3C-silicon carbide, point defect O<sub>i</sub>, uncharged defects, concentration 1×10^20 cm^-3 | HSE06 (partly with r2SCAN force constants) + T-matrix and Boltzmann transport (remark: the same calculation in r2SCAN missed its lab check; from a small supercell, whose images affect the defect strongly; rough, as an atom is too loosely held to be harmonic) | lattice thermal conductivity at 200 K 379 W/(m K) | lattice thermal conductivity at 400 K 209 W/(m K) | lattice thermal conductivity at 600 K 148 W/(m K)